First-principles data

CCSD(T)//PBE0-D3(BJ) predicts that the gas-phase reaction GeH3Cl → GeH2 + HCl (remark: not checked against measurements) has an activation enthalpy at 298 K (one step) of 226.2 kJ/mol.

HSE06 ΔSCF on r²SCAN+rVV10 geometries predicts that a surface Hf atom (bonded to 6 O; 0.9 Å below the adsorbate-free surface's top heavy atom) beside reacted SiH4 (split into SiH3 (on Hf and O) and H (on Hf)) on pristine (001) facet of m-HfO₂ (coverage 0.95 per nm²) (remark: its lab check passed, but had no case like this; the surface is metastable, as it has a lower form; its calibration, in a metal, may not carry over; other products may be lower; less sure for a transition metal in a compound) has a core-level Hf 4f7/2 binding energy (from the vacuum level of the adsorbate-free surface, calibrated to one measured line) of 22.11 eV.